DFT results

Crystal & Symmetry & Method & Unit cell dimension a [Å] & c lattice constant [Å] & Density ρ [g cm⁻³] & Average distance from each atom to its closest neighbor [Å] & Minimum first-shell coordination distance d_min of Nb [Å] & Longest Nb bond length in the first coordination shell [Å] \\
\hline
Ta3Nb2C5 & R-3m & GGA-PBEsol & 3.141 & 38.54 & 11.93 & 2.219 & 2.221 & 2.232 \\